Computed values

RPA@r²SCAN run on Na₂Be₂PAs (space group P6̄m2) finished: formation energy from the elements = -0.6 eV atom⁻¹